| Formula | Space group | Method | Mean Br–neighbor distance (4 nearest neighbors) [Å] |
|---|---|---|---|
| Na2AgTlBr3Cl3 | P1, No. 1 | r2SCAN | 2.869 |